* hydroxylated hexagonal La2O3(0001), with 10.0 OH per nm², reaction O-TaCl4* + H2O → O-TaCl3(OH)* + HCl (co-reactant's ligand exchange; following O-H* + TaCl5 → O-TaCl4* + HCl; the grafted Ta is bonded to two O of the surface; one surface proton has also moved), 1.20 nm² cell: r²SCAN+rVV10 d_Ta-O (new bond, final state) 1.93 Å